DFT results

Calculations on the entrance-channel complex of gas-phase protonolysis, Zr(N(CH<sub>3</sub>)<sub>2</sub>)4 + CH<sub>3</sub>OH → Zr(N(CH<sub>3</sub>)<sub>2</sub>)3(CH<sub>3</sub>O) + HN(CH<sub>3</sub>)<sub>2</sub> (spin multiplicity 1) with ωB97X-D3(BJ) yield a r(Zr–N) of the scissile bond of 2.08 Å, a Zr–N Mayer BO (bond cleaved in the reaction) of 0.83, a r(H–O) of the scissile bond of 0.97 Å, a H–O Mayer BO (bond cleaved in the reaction) of 0.93, a separation of the zirconium and oxygen atoms between which the reaction forms a bond of 2.46 Å and a Mayer bond order of the new Zr–O bond made by the reaction of 0.27.
With B3LYP-D4/C-PCM, we obtain for the intermediate in the aqueous cleavage of the Zr-N bond of ZrF3-NH2 (a cluster model of the oxidised surface of a nitride of Zr) by F⁻ (3 further explicit waters, etchant at 1 mol/L, a path on which the metal first binds the new group; at this point: with the bond whole and a new group other than water on the metal) a Zr-N bond distance (bond to the leaving group) of 2.411 Å, a new-bond length d(Zr–O) of 1.967 Å and an angle subtended at the central atom by the added group and the leaving group of 178 °.
With ωB97X-D3(BJ), we obtain for the gas-phase reaction Zr(N(CH3)2)4 + Si(NH2)4 → Zr(N(CH3)2)3(NH2) + Si(NH2)3(N(CH3)2) (second reactant: a molecular model of an amino group; surface modeled: silicon nitride) a bond length r(Zr–N) (reactant 1, reacting bond) of 2.05 Å, a first-reactant Mayer bond order for the Zr–N bond that undergoes reaction of 0.90, a Hirshfeld stockholder charge of the first reactant's zirconium atom of 0.67 e, a Si–N interatomic distance for the bond undergoing reaction in the second reactant of 1.72 Å, a Mayer bond order of the second reactant's reacting silicon–nitrogen bond of 1.18 and a Si Hirshfeld charge (reactant 2) of 0.46 e.